Calculated properties

Crystal, Symmetry, Functional, Mixing enthalpy with respect to Pmm2 Ga3BP4 and Pmm2 In3BP4 [meV atom⁻¹]
In2GaBP4, Pmm2, HSE06, 35.86